Task: estimate the PBE+D3 result for Al5NP4 (Imm2).
Answer: directionally averaged hole effective mass (harmonic mean) 0.427 m0

Task: estimate the SCAN result for TiHfPb2O6 (P4mm) (biaxially strained by +2% in the (001) plane).
Answer: directionally averaged hole effective mass (harmonic mean) 0.577 m0, total energy per atom referenced to zero strain 8.102 meV/atom and average in-plane stress (tensile positive) 4.830 GPa

Q: What does PBEsol give for SiO2 (P6422) (+4.5% biaxial strain in the (0001) plane) (remark: doubtful)?
A: The directionally averaged hole effective mass (harmonic mean) is 2.616 m0.

Task: estimate the PBEsol result for tetragonal strontium magnesium tungstate (biaxially strained by -1% in the (001) plane) (remark: doubtful).
Answer: directionally averaged hole effective mass (harmonic mean) 1.939 m0